Computed values

rhombohedral Ba2Rh2Zn in R-3m, No. 166, ε_biax = -1.6% in the (0001) plane / hybrid DFT (HSE06) / density of states within about 0.2 eV of the Fermi level: 0.412 states/eV per atom / mean in-plane stress, positive in tension: -2.298 GPa
2H-TaS2, uniaxial strain ε = -1.5% along [1-100] / DFT (r2SCAN) / density of states within about 0.2 eV of the Fermi level: 0.748 states/eV per atom
Ti3Zn2Ga in P4/mmm, +1.5% biaxial strain in the (001) plane / SCAN+rVV10 / density of states within about 0.2 eV of the Fermi level: 0.872 states/eV per atom / energy relative to the unstrained cell: 1.329 meV/atom / mean in-plane stress, positive in tension: 0.900 GPa
tetragonal CaRuPtSi2 in I-4m2, No. 119 / hybrid DFT (HSE06) / density of states within about 0.2 eV of the Fermi level: 0.231 states/eV per atom
MnP-type PdSi in Pnma, -3.6% biaxial strain in the (100) plane / LAK / density of states within about 0.2 eV of the Fermi level: 0.251 states/eV per atom
monoclinic ZrTiSi2 in P2_1/m, No. 11 / DFT (LDA) / density of states within about 0.2 eV of the Fermi level: 0.308 states/eV per atom
rhombohedral BaPdZn2 in R-3m, No. 166 / OFR2 / density of states within about 0.2 eV of the Fermi level: 0.614 states/eV per atom / mean Fermi velocity: 4.794 10⁵ m/s
tetragonal AuSb in I4/mmm, No. 139 / DFT (PBEsol) / density of states within about 0.2 eV of the Fermi level: 0.501 states/eV per atom / mean Fermi velocity: 10.88 10⁵ m/s / Drude plasma energy (mean over directions): 9.420 eV / Drude plasma energy (in the basal plane): 9.225 eV / Drude plasma energy (along c): 9.799 eV / resistivity times mean free path, ρλ (mean over directions): 7.087 10⁻¹⁶ Ω m²
LaCu2Zn3 in P6/mmm / DFT (PBEsol) / density of states within about 0.2 eV of the Fermi level: 0.488 states/eV per atom / shear modulus (Hill average): 46.37 GPa / Young's modulus (Hill average): 120.0 GPa / elastic constant C11: 150.5 GPa / elastic constant C12: 66.33 GPa / elastic constant C13: 67.86 GPa
tetragonal RhCu in P4/nmm, No. 129 / hybrid DFT (HSE06) / density of states within about 0.2 eV of the Fermi level: 0.526 states/eV per atom / mean Fermi velocity: 4.557 10⁵ m/s
cubic TaCu3 in Fm-3m, No. 225 / hybrid DFT (HSE06) / density of states within about 0.2 eV of the Fermi level: 0.254 states/eV per atom / mean Fermi velocity: 6.070 10⁵ m/s
rhombohedral ZnSi in R-3m, No. 166 / vdW-DF-cx / density of states within about 0.2 eV of the Fermi level: 0.372 states/eV per atom
trigonal Nb2Fe in P-3m1, No. 164 / DFT (PBEsol) / density of states within about 0.2 eV of the Fermi level: 0.742 states/eV per atom / shear modulus (Hill average): 75.68 GPa / Young's modulus (Hill average): 203.2 GPa / elastic constant C11: 311.8 GPa / elastic constant C12: 155.7 GPa / elastic constant C13: 176.4 GPa
rhombohedral Ta3Mo4 in R3m, No. 160 / hybrid DFT (HSE06) / density of states within about 0.2 eV of the Fermi level: 0.426 states/eV per atom
orthorhombic Ti3Ga5 in Pmmm, No. 47 / SCAN / density of states within about 0.2 eV of the Fermi level: 0.472 states/eV per atom
tetragonal Ca2HgNP in P4/mmm, No. 123 / rVV10 / density of states within about 0.2 eV of the Fermi level: 0.280 states/eV per atom
CaIr2SiGe in I4mm, +2% biaxial strain in the (100) plane / LAK / density of states within about 0.2 eV of the Fermi level: 0.254 states/eV per atom / energy relative to the unstrained cell: 11.09 meV/atom / mean in-plane stress, positive in tension: 4.716 GPa
hexagonal InFeO3 in P6_3/mmc, No. 194, pressurized to 3 GPa / DFT (LDA) (remark: not the ground state) / density of states within about 0.2 eV of the Fermi level: 0.633 states/eV per atom / spin polarisation near the Fermi level: -83.55 % / largest spin moment on one atom: 2.229 μB
trigonal Fe2Co3Ge in P-3m1, No. 164, ε = -3% along [0001], all other strain components zero / DFT (LDA) / density of states within about 0.2 eV of the Fermi level: 0.790 states/eV per atom / spin polarisation near the Fermi level: -57.36 % / largest spin moment on one atom: 2.910 μB
hexagonal LuAgSn in P6_3mc, No. 186 / DFT (r2SCAN) / density of states within about 0.2 eV of the Fermi level: 0.138 states/eV per atom / Drude plasma energy (mean over directions): 2.232 eV / Drude plasma energy (in the basal plane): 2.518 eV / resistivity times mean free path, ρλ (mean over directions): 61.81 10⁻¹⁶ Ω m² / resistivity times mean free path, ρλ (in the basal plane): 49.89 10⁻¹⁶ Ω m² / resistivity times mean free path, ρλ (along c): 118.4 10⁻¹⁶ Ω m²
orthorhombic Zr4RuCu in Cmmm, No. 65 / AM05 / density of states within about 0.2 eV of the Fermi level: 0.635 states/eV per atom
monoclinic MoRh in P2_1/m, No. 11, at the lattice parameters of TaRh / r²SCAN+SOC / density of states within about 0.2 eV of the Fermi level: 0.894 states/eV per atom / mean Fermi velocity: 4.268 10⁵ m/s
orthorhombic SnGe5 in Imm2, No. 44, ε_biax = +4.5% in the (010) plane / rSCAN / density of states within about 0.2 eV of the Fermi level: 0.051 states/eV per atom
Ba2ScO3 in Immm, +1.5% uniaxial strain along [001] / rev-vdW-DF2 / density of states within about 0.2 eV of the Fermi level: 0.129 states/eV per atom / energy relative to the unstrained cell: 1.689 meV/atom / uniaxial stress, positive in tension: 1.846 GPa